Simulation summary

r²SCAN run on rhombohedral LaAlO3 [R-3c], F on O's site next to N on O's site (remark: the host may rearrange around F_O–N_O(+3); the host may rearrange around F_O–N_O(+2)) finished: ε(2+/3+) − E_v = 0.24 eV